ruthenocene on a pristine TaC(100) surface, coverage 0.78 per nm², intact / rev-vdW-DF2 (remark: partly dissociated, with a bond stretched by over 18%) / shortest interfacial Ru-C bond, adsorbate Ru to substrate C: 2.02 Å